DD-r²SCANH+SOC run on CaLuLiS3 in C2/m finished: calculated VBM–CBM gap = 3.1 eV
r²SCAN run on Sb3O4Br in P4/mmm finished: calculated direct band gap = 1.667 eV
rVV10 run on Co2CrTe4 in P-42m (remark: not the ground state) finished: magnetic moment per atom = 0.3 Bohr magnetons per atom
PBEsol run on NbVO5 in P4/nmm, at 9 GPa finished: mean atomic volume = 12 Å3/atom
r²SCAN run on HfNb3P2 in I4mm finished: mean atomic volume = 16 Å3/atom
MVS run on LuNbO4 in P21/c (remark: doubtful) finished: m_e* = 0.72 m0
PBEsol run on B2PAs in P-4m2, at 16 GPa finished: frequency of the lowest Γ-point optical mode (negative values denote imaginary frequencies) = 239.8 1/cm, direction-averaged lattice contribution to the thermal conductivity at room temperature = 585.3 W/(m K), in-plane (⊥ c) lattice thermal conductivity at room temperature = 641.0 W/(m K), phonon thermal conductivity along the c-axis at room temperature = 473.8 W/(m K), isotopically pure lattice thermal conductivity κ_pure at room temperature, averaged over x, y and z = 651.1 W/(m K)
HSE06 run on CaTa2O6 in C2/m finished: m_e* = 1.17 m0